DFT results

surface reaction Co(CO)₃(NO)_ads → Co(CO)₂(NO)_ads + CO_ads over Co(0001) by harmonic transition-state theory on optB88-vdW//rev-vdW-DF2 (remark: the same calculation in rev-vdW-DF2 missed its lab check on barriers; it probably has a faster way to split; no saddle, as the path falls straight to the products) -> 300 °C reverse rate constant per site at unit coverages, log10(k/s⁻¹) 7.3, reactive sticking coefficient at 300 °C (log10) 0.0
dissociation of adsorbed CNH into adsorbed CN and H on the Si/Ti-terminated Ti₅Si₃(0001) surface by harmonic transition-state theory on RPBE//rev-vdW-DF2 (remark: the program warned about an electronic state; its magnetic state may differ from rev-vdW-DF2's) -> 300 °C reverse rate constant per site at unit coverages, log10(k/s⁻¹) -3.7
NiSi(111) surface reaction SiIN(C(CH₃)(NCH(CH₃)₂))(CH(CH₃)₂) → iPr-amd + SiI (Ni/Si termination, all species adsorbed), iPr-amd: N,N'-diisopropylacetamidinate by harmonic transition-state theory on r²SCAN+rVV10//rev-vdW-DF2 (remark: the same calculation in rev-vdW-DF2 missed its lab check on barriers; the saddle has no imaginary mode on a rigid slab; the saddle is mainly another motion than the bond's breaking) -> 300 °C reverse rate constant per site at unit coverages, log10(k/s⁻¹) 0.6
the reaction HI* + O* → OH* + I* on Rh(111) by harmonic transition-state theory on r²SCAN+rVV10//rev-vdW-DF2 (remark: the same calculation in rev-vdW-DF2 missed its lab check on barriers; the slab's lower magnetic state isn't used) -> 300 °C reverse rate constant per site at unit coverages, log10(k/s⁻¹) -2.6
the reaction Mo((CH3)3CN)(N(CH3)2)2* → Mo(N(CH3)2)2* + (CH3)3CN* on Mo(111) by harmonic transition-state theory on optB88-vdW//rev-vdW-DF2 (remark: the same calculation in rev-vdW-DF2 missed its lab check on barriers; a lower minimum than the products' lies just after the saddle) -> 300 °C reverse rate constant per site at unit coverages, log10(k/s⁻¹) 7.7
PH₂* decomposition to PH* + H* over Mo/N-terminated β-Mo₂N(001) by harmonic transition-state theory on optB88-vdW//rev-vdW-DF2 (remark: the same calculation in rev-vdW-DF2 missed its lab check on barriers; the program warned about an electronic state; the saddle is mainly another motion than the bond's breaking) -> 300 °C reverse rate constant per site at unit coverages, log10(k/s⁻¹) 2.4
transfer of SiCl₃ from adsorbed cyclo[C(CH₂CH₃)(SiCl₃)CHCHCHCH] to the Si-terminated (111) face of NiSi₂ to leave an adsorbed EtCp ligand by harmonic transition-state theory on RPBE//rev-vdW-DF2 -> 300 °C reverse rate constant per site at unit coverages, log10(k/s⁻¹) -4.7, reactive sticking coefficient at 300 °C (log10) -18.4
Al(CH₃CH(CH₂)CH₃)(acac)* → Al(CH₃CH(CH₂)CH₃)* + acac* on Al/Co-terminated CoAl(110), acac: acetylacetonate by harmonic transition-state theory on optB88-vdW//rev-vdW-DF2 (remark: the same calculation in rev-vdW-DF2 missed its lab check on barriers; the saddle has no imaginary mode on a rigid slab; DFT didn't follow the whole path) -> 300 °C reverse rate constant per site at unit coverages, log10(k/s⁻¹) 10.9
chlorine transfer from adsorbed SiCl₃N(C(CH₃)(NCH₃))(CH₃) to the Si-terminated (011) face of IrSi (axis order b < a < c) to form SiCl₂N(C(CH₃)(NCH₃))(CH₃)* + Cl* by harmonic transition-state theory on RPBE//rev-vdW-DF2 (remark: DFT didn't follow the whole path) -> 300 °C reverse rate constant per site at unit coverages, log10(k/s⁻¹) -9.1, reactive sticking coefficient at 300 °C (log10) -14.9
CH₂OH* → CH₂* + OH* step on the ScSi(010) slab with Sc and Si in its terminating layer (bulk axis order c < a < b) by harmonic transition-state theory on rev-vdW-DF2 (remark: this method missed its lab check on barriers; the program warned about an electronic state) -> 300 °C reverse rate constant per site at unit coverages, log10(k/s⁻¹) -3.2
the reaction SiI3OH* → SiI2OH* + I* on Si-terminated hexagonal MoSi2(10-11) by harmonic transition-state theory on optB88-vdW//rev-vdW-DF2 (remark: the same calculation in rev-vdW-DF2 missed its lab check on barriers; the surface itself rearranges) -> 300 °C reverse rate constant per site at unit coverages, log10(k/s⁻¹) -5.3
reaction Ti(N(CH3)2)3(Cp)* → Ti(cyclo[CCHCHCHCH])(N(CH3)2)3* + H* on Al-terminated Al3Ti(110) by harmonic transition-state theory on RPBE//rev-vdW-DF2 -> 300 °C reverse rate constant per site at unit coverages, log10(k/s⁻¹) 1.7, reactive sticking coefficient at 300 °C (log10) -27.6
the reaction Al(CH3CH(CH2)CH3)3* + ScI3* → Al(CH3CH(CH2)CH3)3I* + ScI2* on Al/Sc-terminated Al3Sc(111) by harmonic transition-state theory on r²SCAN+rVV10//rev-vdW-DF2 (remark: the same calculation in rev-vdW-DF2 missed its lab check on barriers; an adsorbate has partly split; no saddle, and the path may rise further) -> 300 °C reverse rate constant per site at unit coverages, log10(k/s⁻¹) 13.1
*RhF₆ + *AlCl₂ → *RhF₅ + *AlCl₂F on the mixed Al/Rh-terminated RhAl(110) surface by harmonic transition-state theory on r²SCAN+rVV10//rev-vdW-DF2 (remark: the same calculation in rev-vdW-DF2 missed its lab check on barriers; only an estimate, as no saddle converged) -> 300 °C reverse rate constant per site at unit coverages, log10(k/s⁻¹) -24.3
TiBr₄* ⟶ TiBr₃* + Br* at the Al-terminated (110) facet of γ-phase TiAl by harmonic transition-state theory on RPBE//rev-vdW-DF2 (remark: may include the slab's own magnetism) -> 300 °C reverse rate constant per site at unit coverages, log10(k/s⁻¹) 10.4
dissociation of adsorbed AlH₂Cl into adsorbed AlHCl and H on the Al/Ni-terminated NiAl(110) surface by harmonic transition-state theory on r²SCAN+rVV10//rev-vdW-DF2 (remark: the same calculation in rev-vdW-DF2 missed its lab check on barriers) -> 300 °C reverse rate constant per site at unit coverages, log10(k/s⁻¹) 9.7, reactive sticking coefficient at 300 °C (log10) 0.0
the reaction Si3H8* → SiH3SiH2SiH2* + H* on Si-terminated Mo5Si3(110) by harmonic transition-state theory on RPBE//rev-vdW-DF2 (remark: a bond is so stretched that an adsorbate may be little more than its pieces; it probably has a faster way to split; no saddle, as the path falls straight to the products; a reactant or product has no intact minimum; further bonds break past the saddle) -> 300 °C reverse rate constant per site at unit coverages, log10(k/s⁻¹) 8.9
the reaction CH3C(C)CH2* → CH3C(C)CH* + H* on Si-terminated TaSi2(10-12) by harmonic transition-state theory on optB88-vdW//rev-vdW-DF2 (remark: the same calculation in rev-vdW-DF2 missed its lab check on barriers) -> 300 °C reverse rate constant per site at unit coverages, log10(k/s⁻¹) 3.3
the reaction CH3NH2* → CH3NH* + H* on Al-terminated Al3Ta(110) by harmonic transition-state theory on r²SCAN+rVV10//rev-vdW-DF2 (remark: the same calculation in rev-vdW-DF2 missed its lab check on barriers; a lower minimum than the products' lies just after the saddle) -> 300 °C reverse rate constant per site at unit coverages, log10(k/s⁻¹) 1.8
surface reaction SiCl₂(CH₃)₂_ads → SiCl(CH₃)₂_ads + Cl_ads on single-crystal Ru(0001) by harmonic transition-state theory on RPBE//rev-vdW-DF2 -> 300 °C reverse rate constant per site at unit coverages, log10(k/s⁻¹) -5.5, reactive sticking coefficient at 300 °C (log10) -14.7
reaction SiOCH(CH2N(CH3)2)(CH3)* → dmap* + Si* on Ni-terminated δ-Ni2Si(100) (axes b < a < c), dmap: 1-dimethylamino-2-propoxide by harmonic transition-state theory on r²SCAN+rVV10//rev-vdW-DF2 (remark: the same calculation in rev-vdW-DF2 missed its lab check on barriers; the surface itself rearranges; the saddle has no imaginary mode on a rigid slab) -> 300 °C reverse rate constant per site at unit coverages, log10(k/s⁻¹) 5.9
dissociation of adsorbed AlClI₃ into AlI₃* and Cl* on Al-terminated θ-CuAl₂(001) by harmonic transition-state theory on r²SCAN+rVV10//rev-vdW-DF2 (remark: the same calculation in rev-vdW-DF2 missed its lab check on barriers; no saddle was found on the path) -> 300 °C reverse rate constant per site at unit coverages, log10(k/s⁻¹) 10.8
formation of Al* and N(CH₃)₃* from Al(N(CH₃)₃)* over the Al-terminated (100) facet of RuAl by harmonic transition-state theory on r²SCAN+rVV10//rev-vdW-DF2 (remark: the same calculation in rev-vdW-DF2 missed its lab check on barriers; a lower minimum than the products' lies just after the saddle; only an estimate, as no saddle converged) -> 300 °C reverse rate constant per site at unit coverages, log10(k/s⁻¹) 7.4
the reaction TiCpCl3* + H* → TiCl3* + CpH* on Si-terminated C49-TiSi2(021) (axes a < c < b) by harmonic transition-state theory on rev-vdW-DF2 (remark: this method missed its lab check on barriers; the surface itself rearranges; only an estimate, as no saddle converged) -> 300 °C reverse rate constant per site at unit coverages, log10(k/s⁻¹) -0.1
the reaction C2* → 2 C* on Si-terminated CoSi2(111) by harmonic transition-state theory on rev-vdW-DF2 (remark: this method missed its lab check on barriers; the surface itself rearranges; the saddle has no imaginary mode on a rigid slab; the barrier may be too low, as DFT didn't follow the whole path) -> 300 °C reverse rate constant per site at unit coverages, log10(k/s⁻¹) 7.7
the reaction Nb(Cp)* + H* → Nb* + CpH* on Si-terminated NbSi2(10-12) by harmonic transition-state theory on r²SCAN+rVV10//rev-vdW-DF2 (remark: the same calculation in rev-vdW-DF2 missed its lab check on barriers; the surface itself rearranges; the saddle has no imaginary mode on a rigid slab; the saddle is only one stage's, and another may be higher; the barrier may be too low, as DFT didn't follow the whole path; DFT didn't follow the whole path) -> 300 °C reverse rate constant per site at unit coverages, log10(k/s⁻¹) -5.2
the reaction Ru(Me-amd)2(CO)2* → Ru(CH3NC(CH3)NCH2)(Me-amd)(CO)2* + H* on Ru/Si-terminated CsCl-type RuSi(110), Me-amd: N,N'-dimethylacetamidinate by harmonic transition-state theory on RPBE//rev-vdW-DF2 (remark: no saddle, and the path may rise further) -> 300 °C reverse rate constant per site at unit coverages, log10(k/s⁻¹) 13.1, reactive sticking coefficient at 300 °C (log10) -16.7
the reaction Si3H8* → SiH3SiHSiH3* + H* on Co/Si-terminated CoSi(100) by harmonic transition-state theory on RPBE//rev-vdW-DF2 (remark: it probably has a faster way to split; no saddle was found on the path) -> 300 °C reverse rate constant per site at unit coverages, log10(k/s⁻¹) 7.7, reactive sticking coefficient at 300 °C (log10) 0.0
*SiH₂Cl₂ → *SiH₂Cl + *Cl on t-WSi₂(112) (tetragonal phase, Si-terminated) by harmonic transition-state theory on RPBE//rev-vdW-DF2 -> 300 °C reverse rate constant per site at unit coverages, log10(k/s⁻¹) -3.9, reactive sticking coefficient at 300 °C (log10) -10.8